Simulation summary

formula & symmetry & system & method & result \\
\hline
ilmenite-type MnVO$_{3}$ & P$\bar{1}$, #2 & - & r2SCAN+U & modulus of rigidity (G) 66 GPa; Young's modulus E 174 GPa \\
CdBeTe2 & P41212 & Sb on Te's site & the study of a defect (r2SCAN+rVV10, along one configuration coordinate) & Huang-Rhys factor of the defect 12.5; acceptor emission bandwidth at RT 0.31 eV \\
chalcopyrite ZnSnP$_{2}$ & I$\bar{4}$2d, #122 & (100) facet, slab: large & the study of adsorption in HSE06 (starting from r2SCAN's structures) & energy of adsorption of CO from the Heyd–Scuseria–Ernzerhof (HSE06) functional -0.32 eV \\
ZnO & Immm & - & r²SCAN & hydrogenic donor binding energy 4.7 meV; donor Bohr radius 57.0 Å; total (electronic + ionic) dielectric constant ε$_{0}$ for screening of a point charge 28.7 \\